[transition-state theory on optB88-vdW//r²SCAN+rVV10 (no better than guessing on published processes)] bare C54-TiSi2(001) versus amorphous Si3N4 with 4.3 NH2 and 4.3 NH per nm², initial uptake of bis(acetylacetonato)dioxomolybdenum with no inhibitor, precursor at 10 Pa (remark: r2SCAN+rVV10 missed its lab check on sticking probabilities; first steps on ideal surfaces, not a film's selectivity; one patch of a glass that a learned potential made; the slab has a lower form; this approach missed its lab check on selectivity; uptake on Si3N4 may be too low; uptake on TiSi2(001) may be too high): log10 of the uptake rate on TiSi2(001) over that on Si3N4 at 150 °C = 0.1, log10 of the uptake rate on TiSi2(001) over that on Si3N4 at 250 °C = 0.8, log10 of the uptake rate on TiSi2(001) over that on Si3N4 at 350 °C = 1.7